Simulation summary

AM05 predicts that Pb3Zr2SnO9 (P3m1) (remark: doubtful: it includes the strain energy of another functional's geometry) has a formation energy of -2.12 eV/atom.
PET-OMAD-S (machine-learned potential) predicts that Mg<sub>5</sub>STe<sub>4</sub> (I-4m2, tetragonal) has a formation energy of -0.92 eV/atom.
HSE06 gives SrRuHgH6 (R3m) a formation energy of -0.27 eV/atom.
r²SCAN-L gives Ni<sub>2</sub>Zn<sub>2</sub>Ge (P-3m1, trigonal) a formation energy of -0.21 eV/atom.
r2SCAN predicts that Cs<sub>4</sub>IF<sub>3</sub> (Pm-3m, cubic) has a formation energy of -2.36 eV/atom.
r²SCAN+D3(BJ)-ATM predicts that Al<sub>2</sub>HfO<sub>5</sub> (C2/c, monoclinic) (remark: doubtful: it includes the strain energy of another functional's geometry) has a formation energy of -3.40 eV/atom.
PBEsol predicts that Sc<sub>4</sub>IrAg<sub>3</sub> (P4/mmm, tetragonal) has a formation energy of -0.48 eV/atom.
SevenNet-0 (machine-learned potential) predicts that WIrCuAl<sub>3</sub> (P2/m, monoclinic) (remark: doubtful: it relaxed to a cell whose proportions differ from the given one's by over 8%) has a formation energy of -0.26 eV/atom.
PET-OMAD-S (machine-learned potential) predicts that Ta<sub>3</sub>NbC<sub>2</sub> (Pm, monoclinic) has a formation energy of -0.63 eV/atom.
TM predicts that ScHf<sub>2</sub>Pt<sub>3</sub> (P4/mmm, tetragonal) has a formation energy of -0.98 eV/atom.
AM05 predicts that KMg4P3 (P4/mmm) has a formation energy of -0.59 eV/atom.
r2SCAN gives ZrAuPb (P-6m2, hexagonal) a formation energy of -0.21 eV/atom.
PBEsol predicts that Fe<sub>6</sub>PbSi (P4/mmm, tetragonal) has a formation energy of 0.05 eV/atom.
PBEsol predicts that ScHfN<sub>2</sub> (P6<sub>3</sub>/mmc, hexagonal) has a formation energy of -1.98 eV/atom.
LDA gives Sc<sub>2</sub>YN<sub>3</sub> (Cmcm, orthorhombic) (remark: doubtful: it includes the strain energy of another functional's geometry) a formation energy of -2.17 eV/atom.
MACE-MPA-0 (machine-learned potential) predicts that Ni4Ag4Ge (I4/mmm) has a formation energy of 0.20 eV/atom.